DFT results

According to HSE06 on r²SCAN geometries, a Zn atom (bonded to 4 O; 3.44 Å from the defect) at interstitial H (charge -1; as H on metal; nearest metals Zn at 1.6 Å, Zn at 1.7 Å, In at 3.3 Å, Zn at 3.4 Å and Zn at 3.4 Å) in a-InGaZnO₄ at a low density of 5.24 g/cm³ (remark: such values missed their lab check; a learned potential made the glass; usually not the lowest form at this charge) has a ⁶⁷Zn quadrupole coupling constant (C_Q) of -19.0 MHz.